DFT results

With LDA, we obtain for NaAg2SbTe4 in I-42m a formation energy of -0.10 eV per atom.